free pair of neutral zinc and strontium atoms, unrestricted formalism, lowest electronic state obtained by scalar-relativistic r2SCAN => total spin squared ⟨S²⟩ at an interatomic distance of 1.2 Å 2.01, total spin squared ⟨S²⟩ at an interatomic distance of 1.3 Å 2.01, total spin squared ⟨S²⟩ at an interatomic distance of 1.4 Å 2.01, total spin squared ⟨S²⟩ at an interatomic distance of 1.5 Å 2.01, total spin squared ⟨S²⟩ at an interatomic distance of 1.6 Å 2.01, total spin squared ⟨S²⟩ at an interatomic distance of 1.8 Å 2.02